Simulation summary

diamond cubic Si, Yᵢ, charge +1, spin 1, about C3v symmetry, nucleus: Si with 4 Si at 2.35 to 2.36 Å, 5.99 Å from the atom with the most spin, mean of 3 alike | PBEsol on HSE06 geometries (remark: the ground state is unsure) | net spin on the atom (in its Voronoi cell) 0.008 electrons
baddeleyite-type HfO₂, Mo(Hf), charge -3, spin 1/2, about C1 symmetry, nucleus: Hf with 7 O at 2.04 to 2.26 Å, 3.82 Å from the atom with the most spin | r2SCAN on HSE06 geometries (remark: this charge is never the stable one) | net spin on the atom (in its Voronoi cell) 0.003 electrons
4H-SiC in P63mc, Mg on Si's site next to a vacancy of Si, 4H polytype, charge +1, spin 3/2, on the quasi-cubic site of Si and the quasi-cubic site of Si, about C1 symmetry, nucleus: Si with 4 C at 1.85 to 1.90 Å, 1.85 Å from the atom with the most spin | HSE06 (remark: a state with opposed spins is lower; the ground state is unsure) | net spin on the atom (in its Voronoi cell) 0.015 electrons | net s spin on the atom (in its PAW sphere) -0.006 electrons | net p spin on the atom (in its PAW sphere) -0.014 electrons | net d spin on the atom (in its PAW sphere) 0.021 electrons
beta-Si₃N₄, Tiᵢ, charge +2, spin 1, about S6 symmetry, nucleus: Ti with 6 N at 2.39 Å, part of the defect and with the most spin | HSE06 | net spin on the atom (in its Voronoi cell) 1.765 electrons | net s spin on the atom (in its PAW sphere) 0.010 electrons | net p spin on the atom (in its PAW sphere) 0.010 electrons | net d spin on the atom (in its PAW sphere) 1.601 electrons
quartz (SiO₂) in #154, nearest-neighbor Ge(Si)–Oᵢ pair, charge +1, spin 1/2, about C1 symmetry, nucleus: Si with 4 O at 1.61 to 1.64 Å, 3.22 Å from the atom with the most spin | HSE06 | net spin on the atom (in its Voronoi cell) 0.000 electrons
zinc-blende SiGe in #216, V(Ge), an ordered alloy, charge -1, spin 1/2, about Cs symmetry, nucleus: Si with 4 Ge at 2.40 to 2.43 Å, 4.14 Å from the atom with the most spin | HSE06 (remark: a lower, rearranged state exists; the state is in doubt; the ground state is unsure) | net spin on the atom (in its Voronoi cell) 0.038 electrons | net s spin on the atom (in its PAW sphere) 0.003 electrons | net p spin on the atom (in its PAW sphere) 0.014 electrons | net d spin on the atom (in its PAW sphere) 0.001 electrons
Si2N2O in Cmc21, Fe on Si's site, charge +1, spin 3/2, about C1 symmetry, nucleus: Si with 1 O at 1.61 Å and 3 N at 1.71 to 1.76 Å, 2.99 Å from the atom with the most spin | DD-PBE0 on HSE06 geometries (remark: the ground state is unsure) | net spin on the atom (in its Voronoi cell) 0.008 electrons